Computed values

Q: What does DFT-PBEsol give for Al3 Ga2 In3 P8 [Cm, monoclinic] (-0.75% isotropic strain within the (001) plane)?
A: The volume is 21.8 Å³ per atom.